Simulation summary

* ordered Sr0.5Ca0.5TiO3 (I-42m, tetragonal): DFT-HSE06 theoretical band gap 3.66 eV
* Ag3Al5 (P-4m2), Cd substituting for Ag (next to 4 Ag and 8 Al), 1 in 12: r²SCAN+SOC density of states within about 0.4 eV of the Fermi level 0.351 states/eV per atom
* MgNiSi (Pnma), (110) surface, 10.1 Å film: MS-B86bl density of states within about 0.2 eV of the Fermi level 0.456 states/eV per atom
* SrFe2P4 (I4/mmm, tetragonal), arsenic-for-phosphorus substitution (AsP), 1 of 16 replaced: DFT-r2SCAN lattice constant a 6.639 Å, lattice constant c 5.330 Å, mean distance from the doped site to its 4 nearest neighbours 2.319 Å, change in volume per atom 1.308 %
* Ga2Se5 (C2/m, monoclinic): DFT (LDA) volume 23.1 Å³ per atom
* CsFeGaF6 (P312, trigonal): DFT-PBEsol formation energy -2.46 eV per atom
* Sr2LuNbO6 double perovskite, (010) slab, thickness t = 11.6 Å: SOGGA (remark: doubtful: it includes the strain energy of another functional's geometry) surface energy 1.20 J/m²
* MnNi3Zn2 (P-3m1, trigonal): DFT-r2SCAN (remark: without LO-TO splitting) highest zone-center phonon 268 cm⁻¹
* Sr2AuAg3Al4 (C222, orthorhombic), silicon-for-aluminum substitution (SiAl) (site 2 of 3), 1 of 12 replaced: DFT-r2SCAN density of states within about 0.4 eV of the Fermi level 0.423 states/eV per atom
* BaSr3Pd (I4mm): PET-OMAD-S (machine-learned potential) shear modulus (Hill average) 9.82 GPa, Young's modulus (Hill average) 23.93 GPa, elastic constant C11 35.72 GPa, elastic constant C12 9.40 GPa, elastic constant C13 5.53 GPa, elastic constant C33 20.67 GPa
* Au5Zn2Al2 (C2/m, monoclinic): DFT-PBEsol formation energy -0.27 eV per atom
* GeSi5 (P2/c, monoclinic), neutral vacant silicon site (VSi) (site 2 of 3), 48-atom supercell: DFT-r2SCAN mean outward shift of the defect site's first shell of neighbours -0.292 Å, largest shift of a host atom 0.424 Å
* Pd3NiSe6 (R3), Br substituting for Se (site 1 of 2), 1 in 24: DFT-HSE06 (remark: doubtful) density of states within about 0.4 eV of the Fermi level 0.354 states/eV per atom
* Zr5P2Se4 (C2/m), neutral Se vacancy (6-fold site), 33-atom cell, from the pure elements: vdW-DF3-opt1 (remark: doubtful: it includes the strain energy of another functional's geometry) formation energy 4.46 eV
* PtFeO2 (R-3m, rhombohedral), (11-20) slab, thickness t = 4.2 Å: WC work function 4.47 eV
* Pd5AuIn2 (I4/mmm, tetragonal), neutral vacant palladium site (VPd) (next to 2 Au, 4 In and 6 Pd), 32-atom supercell: DFT-r2SCAN density of states within about 0.4 eV of the Fermi level 0.429 states/eV per atom